Crystal, Space group, Functional, Result
tetragonal CsAlO₂ (caesium aluminate), I4₁/amd, HSE06 hybrid DFT, calculated minimum direct band gap 6.141 eV
tetragonal Rb₂AsCl₅, I4mm, M06-SX, calculated energy band gap 4.40 eV